DFT results

| compound | symmetry | theory | E_f [eV per atom] |
|---|---|---|---|
| BiRuTi2O6 | R3, rhombohedral | AM05 | -1.96 |